* InGaZnO4 (amorphous), O atom (neighbours Ga at 1.86 Å (which has 5 O), In at 2.02 Å (6 O), In at 2.11 Å (6 O)), non-defective cell, melt-quench realization 6, spectrum broadened by 1 eV, photon energies calibrated using the experimental ZnO peak: LAK with a full core hole on r2SCAN geometries (remark: such values missed their lab check; a learned potential made the glass) leading-edge position of the O K-edge XAS at σ_abs = 0.25 Mb 531.65 eV, O K-edge absorption centroid position in the 528–548 eV window 538.65 eV, 1st peak energy in O K-XANES (of 2 peaks) 537.1 eV, energy of the 2nd of 2 maxima in the oxygen K-edge X-ray absorption spectrum 545.9 eV